Calculated properties

[r²SCAN+rVV10] SrAl2Sb2O7 in R-3: volumetric mass density = 4.35 g/cm^3, E_hull (compound itself excluded from the hull) = 39 meV per atom, cohesion energy = 5.48 eV per atom
[r²SCAN+rVV10] Li2In2GeSe6 in Cc: volumetric mass density = 4.62 g/cm^3, E_hull (compound itself excluded from the hull) = 4 meV per atom, cohesion energy = 3.43 eV per atom [observed: density = 4.642 g/cm³ (monoclinic, X-ray density)]
[r²SCAN+rVV10] thulium lead telluride (Tm2PbTe) in R-3m: volumetric mass density = 9.65 g/cm^3, E_hull (compound itself excluded from the hull) = 15 meV per atom, total DOS at the Fermi energy = 0.15 per eV per atom
[r2SCAN] palladium monosilicide in P213: volumetric mass density = 7.88 g/cm^3, E_hull (compound itself excluded from the hull) = 213 meV per atom, cohesion energy = 4.68 eV per atom, total DOS at the Fermi energy = 0.21 per eV per atom [observed: PdSi (Pnma): density = 7.69 g/cm³]